formula, space group, system, lab value, functional, remark, result
BiIn, No. 129, "phosphorus-on-indium substitution (P(In)), site fraction 1/16", -, DFT (PBEsol), -, a 4.927 Å; unit-cell edge length c 4.791 Å; mean dopant–neighbour distance over the 12 closest atoms 3.399 Å; change in average atomic volume -0.718 %
WC-type NbN, P-6m2, "Cd substituting for Nb, 1 in 18", -, r2SCAN meta-GGA, -, a 2.969 Å; unit-cell edge length c 2.872 Å; mean dopant–neighbour distance over the 6 closest atoms 2.376 Å; change in average atomic volume 0.902 %
LuY2La3O9, No. 156, "nitrogen-on-oxygen substitution (N(O)) (next to 2 La, 1 Lu and 1 Y), 11.1% N-doped", -, HSE06 hybrid DFT, -, a 6.127 Å; unit-cell edge length c 9.489 Å; mean dopant–neighbour distance over the 4 closest atoms 2.424 Å; change in average atomic volume 1.637 %
CV2, P-3m1, "Re substituting for V, 1 in 18", -, r2SCAN meta-GGA, -, a 2.885 Å; unit-cell edge length c 4.494 Å; mean dopant–neighbour distance over the 3 closest atoms 2.058 Å; change in average atomic volume 0.427 %
BiIn4Ag, No. 6, "lead-on-indium substitution (Pb(In)) (site 3 of 4), 6.25% Pb-doped", -, DFT (PBEsol), "doubtful: the cells may differ in a second way, such as a distortion that only some of them made, so their differences needn't come from the stated change", a 6.620 Å; cell parameter along the b axis 3.475 Å; unit-cell edge length c 6.658 Å; mean dopant–neighbour distance over the 12 closest atoms 3.488 Å; change in average atomic volume 0.904 %
PtFe2Ta, No. 119, -, -, DFT (PBEsol), -, a 3.720 Å; unit-cell edge length c 7.796 Å
Cr3Si-type AlMo3, -, "tungsten-on-aluminum substitution (W(Al)), site fraction 1/8", -, r2SCAN meta-GGA, -, a 4.964 Å; mean dopant–neighbour distance over the 12 closest atoms 2.788 Å; change in average atomic volume 0.779 %
CuScSe2, No. 10, -, -, DFT (PBEsol), -, a 6.234 Å; cell parameter along the b axis 3.862 Å; unit-cell edge length c 6.649 Å
Li5PbNb2O8, P2, far pair, -, r2SCAN meta-GGA, -, a 6.178 Å; cell parameter along the b axis 6.877 Å; unit-cell edge length c 8.572 Å; closest separation of the Pb atom pair 5.117 Å
Sn2Pd4La, No. 136, -, -, r2SCAN meta-GGA, -, a 8.144 Å; unit-cell edge length c 4.208 Å; ρ_calc 9.543 g/cm3; ⟨dNN⟩ 2.757 Å; min. internuclear distance 2.678 Å
ZnTiO3, P-1, -, ZnTiO3 (R-3): density 5.12 g/cm³ (298 K), HSE06 hybrid DFT, -, a 5.483 Å; cell parameter along the b axis 5.484 Å; unit-cell edge length c 5.783 Å; ρ_calc 3.749 g/cm3; ⟨dNN⟩ 1.840 Å; min. internuclear distance 1.750 Å
Ti5VN3, Cmmm, "C substituting for N (site 4 of 4), 1 in 12", -, r2SCAN meta-GGA, -, a 6.985 Å; cell parameter along the b axis 20.61 Å; unit-cell edge length c 3.006 Å; mean dopant–neighbour distance over the 6 closest atoms 2.088 Å; change in average atomic volume 0.549 %
Sc2Ge2Te5, No. 160, -, -, r²SCAN+rVV10, -, a 4.082 Å; unit-cell edge length c 54.27 Å
monoclinic Sr2SiO4, -, "sodium-on-strontium substitution (Na(Sr)) (8-fold site), site fraction 1/8", -, r2SCAN meta-GGA, -, a 5.670 Å; cell parameter along the b axis 7.120 Å; unit-cell edge length c 11.02 Å; mean dopant–neighbour distance over the 8 closest atoms 2.626 Å; change in average atomic volume -0.257 %
FeAgCuO4, C2/c, -, -, DFT (PBEsol), -, a 7.933 Å; cell parameter along the b axis 9.691 Å; unit-cell edge length c 5.576 Å
O1-NiO2, -, "cadmium-on-nickel substitution (Cd(Ni)), 11.1% Cd-doped", -, r²SCAN+D3(BJ), -, a 2.833 Å; unit-cell edge length c 4.368 Å; mean dopant–neighbour distance over the 6 closest atoms 2.103 Å; change in average atomic volume 3.743 %
Mg3CdZn2O6, C222, -, -, r2SCAN meta-GGA, -, a 4.670 Å; cell parameter along the b axis 13.88 Å; unit-cell edge length c 4.618 Å
SnTi2, No. 194, "lutetium-on-titanium substitution (Lu(Ti)) (11-fold site), site fraction 1/24", -, r2SCAN meta-GGA, -, a 4.754 Å; unit-cell edge length c 5.652 Å; mean dopant–neighbour distance over the 11 closest atoms 3.010 Å; change in average atomic volume 1.630 %
GeS, No. 38, "gallium-on-germanium substitution (Ga(Ge)) (4-fold site), site fraction 1/12", -, r²SCAN+rVV10, -, a 3.550 Å; cell parameter along the b axis 8.873 Å; unit-cell edge length c 8.063 Å; mean dopant–neighbour distance over the 4 closest atoms 2.600 Å; change in average atomic volume -0.871 %
GeSi2, No. 10, -, -, r2SCAN meta-GGA, -, a 6.750 Å; cell parameter along the b axis 3.899 Å; unit-cell edge length c 9.542 Å
V3ZrC4, No. 166, "oxygen-on-carbon substitution (O(C)) (next to 6 V), site fraction 1/16", -, r2SCAN meta-GGA, -, a 3.043 Å; unit-cell edge length c 29.66 Å; mean dopant–neighbour distance over the 6 closest atoms 2.224 Å; change in average atomic volume 0.321 %
SnPtLu, No. 157, -, -, r2SCAN meta-GGA, -, a 7.400 Å; unit-cell edge length c 3.945 Å
InZnAgSe3, No. 8, -, -, HSE06 hybrid DFT, -, a 13.98 Å; cell parameter along the b axis 4.176 Å; unit-cell edge length c 6.034 Å; ρ_calc 5.489 g/cm3; ⟨dNN⟩ 2.511 Å; β angle of the conventional unit cell 115.6 degrees
Al2CuNb, No. 123, -, -, r2SCAN meta-GGA, -, a 3.961 Å; unit-cell edge length c 3.764 Å